Calculated properties

| Formula | Symmetry | System | Theory | Isotropic ¹⁴N hyperfine coupling a [MHz] | Axial ¹⁴N hyperfine coupling b (A∥ = a + 2b) [MHz] | Quadrupole coupling eQVzz/h of ¹⁴N [MHz] | Net spin on the atom (in its Voronoi cell) [electrons] |
|---|---|---|---|---|---|---|---|
| AlN | - | C substituting for Al, charge +2, spin 1/2, about Cs symmetry, nucleus: N with 4 Al at 1.87 to 1.91 Å, 2.89 Å from the atom with the most spin, mean of 2 alike | DD-PBE0 on HSE06 geometries | 3.52 | 2.27 | 0.07 | 0.039 |
| β-Si3N4 | P63/m | Ti on Si's site, charge -1, spin 1/2, about Cs symmetry, nucleus: N with 2 Si at 1.67 to 1.68 Å and 1 Ti at 1.93 Å, 1.93 Å from the atom with the most spin, mean of 2 alike | PBEsol on HSE06 geometries | -3.36 | -0.71 | 1.07 | 0.022 |